HSE run on NpAgCa₂O₆ in #12 finished: calculated bandgap = 1.88 eV
r2SCAN+U+rVV10 run on FrV2Br6 in C2/m finished: shortest V–Br distance = 2.58 Å, shortest Fr–Br distance = 3.63 Å
r²SCAN run on SnFeMg₁₄ in #187 finished: EFG tensor eigenvalue Vzz for Fe = -1.85 ×10²¹ V/m², (Vxx − Vyy)/Vzz at the Fe site = 0.00
r²SCAN run on Y4MgZn5 in P4/mmm finished: real part of the dielectric constant at a wavelength of 633 nm = -4.7, imaginary part of the relative permittivity at 633 nm = 18
r²SCAN run on YRuAl4 in Pmma finished: number of electrons in occupied 4d states per Y atom = 2.1, barycentre of the filled part of the Y 4d band referenced to the Fermi energy = -2.24 eV, number of electrons in occupied 4d states per Ru atom = 7.7, barycentre of the filled part of the Ru 4d band referenced to the Fermi energy = -2.56 eV, number of electrons in occupied 3p states per Al atom = 2.1, barycentre of the filled part of the Al 3p band referenced to the Fermi energy = -3.27 eV
r²SCAN run on ZrTi2Zn in P4/mmm finished: formation enthalpy = -0.10 eV atom⁻¹
r2SCAN+rVV10 run on Ba4PdP2 in I-42d finished: energy above the convex hull = 0.0 meV per atom, E_coh per atom = 3.98 eV atom⁻¹, crystal density = 5.21 g/cm³
HSE run on Ca2ScWO6 in C2/m finished: highest W on-site moment magnitude within atom-centered spheres = 0.40 μB